Computed values

PdSe2 (space group P63/mmc) was studied in optB88-vdW (remark: doubtful: it includes the strain energy of another functional's geometry), where its energy relative to the 1T phase equals 257.6 meV atom⁻¹.